Calculated properties

- Ta-segregated W(001)/TiN(001) coincidence interface, most stable site, one solute atom per 0.80 nm², matched at 8:9 surface cells, rotated by 45°, TiN strained by -0.2% and -0.2%: r2SCAN (remark: an idealized interface, with no sites tried inside the TiN) nearest N neighbor distance of the Ta solute 2.41 Å, nearest Ti neighbor distance of the Ta solute 2.62 Å, nearest W neighbor distance of the Ta solute 2.75 Å, Bader charge of the Ta solute 0.73 e, site volume of the Ta solute from Voronoi tessellation 15.9 Å³